Computed values

Compound  Theory  Remark  Harmonic heat capacity (100 K) [J/(g K)]  Harmonic heat capacity (150 K) [J/(g K)]  Harmonic heat capacity (200 K) [J/(g K)]  Harmonic heat capacity (250 K) [J/(g K)]  Harmonic heat capacity (300 K) [J/(g K)]  Harmonic heat capacity (400 K) [J/(g K)]
a-Zn–In–Sn–O (28.1 at.% Zn, 11.6 at.% In, 4.9 at.% Sn and 55.4 at.% O)  r2SCAN+rVV10  a learned potential made the glass  0.202  0.288  0.352  0.398  0.430  0.470